First-principles data

orthorhombic Sc2MnB6 (No. 55)
functional: r²SCAN
ρλ along the worst axis: 70.7 ×10⁻¹⁶ Ω m²

monoclinic KIrCl6 (No. 15)
functional: r2SCAN+rVV10 shifted to the HSE06 gap
RI (long-wavelength limit): 2.51
high-frequency dielectric constant: 6.28
589 nm refractive index: 1.92
birefringence in the long-wavelength limit: 0.428
Δn(589 nm): 0.866
direct absorption onset at α = 1 μm⁻¹: 1.22 eV